Calculated properties

Mo2WTaSi8 (I-4m2, #119) by PET-OMAD-S (machine-learned potential) → average volume per atom 13.6 A^3/atom
NiCoMoSi6 (I4mm, #107) by PBEsol → ΔEf -0.39 eV per atom
HgK2O2 (I4/mmm, #139) by PBEsol (remark: doubtful: it includes the strain energy of another functional's geometry) → ΔEf -1.10 eV per atom
Ni4Pt2CoMn (Pmm2, #25) by PBE → average volume per atom 12.5 A^3/atom